DFT results

Q: What does MACE-MPA-0 (machine-learned potential) give for Hf2ReMn3 [R-3m] (remark: without LO-TO splitting)?
A: The highest zone-center phonon is 298 cm-1.

Task: estimate the MS2 result for ordered AlAs₀.₈Sb₀.₂ [I-4].
Answer: hole mass (harmonic mean over directions) 0.278 m_e

Q: What does r²SCAN give for Pd₅Mn [Amm2] (-0.75% [100] uniaxial strain) (remark: doubtful: the result may have an error that comes from the set-up or the analysis)?
A: The largest spin moment on one atom is 4.307 μB.

Task: estimate the TM result for Mg2PbCl6 [P-31m] (+1.5% biaxial strain in the (0001) plane) (remark: doubtful).
Answer: electron effective mass 0.86 m_e

Task: estimate the PET-OMAD-S (machine-learned potential) result for TlPd₂Pt [P4/mmm] (+0.8% (001) biaxial strain).
Answer: energy relative to the unstrained cell 0.905 meV/atom and mean in-plane stress, positive in tension 1.089 GPa

Task: estimate the r2SCAN+rVV10 result for Ti₅Co₆Ta [Cmmm].
Answer: density of states within about 0.4 eV of the Fermi level 0.676 states/eV per atom, spin polarisation near the Fermi level 68.97 % and largest spin moment on one atom 1.418 μB

Q: What does HSE06 give for Co₂K₅S₄Br [I4mm]?
A: The calculated band gap is 3.63 eV.

Task: estimate the r²SCAN result for Ag5Al4 [Immm] (+1.2% biaxial strain in the (010) plane).
Answer: calculated band gap 0.00 eV